First-principles data

crystal; space group; functional; result
LaIrGe3; I4mm; r2SCAN; "plasma frequency 3.8 eV; v_F,rms 0.63 ×10⁶ m/s; ω_log 15 meV; ħω̄_2 17 meV; λ⟨ω²⟩ 100 meV²; median phonon energy weighted by α²F(ω)/ω 14 meV"
NiIr7; No. 225; PBEsol; "majority-spin plasma energy 5.5 eV; λ (majority spin) 0.41; transport EPC parameter in the majority spin channel 0.46; ħω_p (minority spin) 5.9 eV; minority-spin density of states at the Fermi level 0.52 per eV per atom; minority-spin electron-phonon coupling constant λ 0.50"